First-principles data

With r2SCAN meta-GGA, we obtain for PdAuAl [Cmcm] an electronic DOS at the Fermi energy of 0.27 per eV per atom.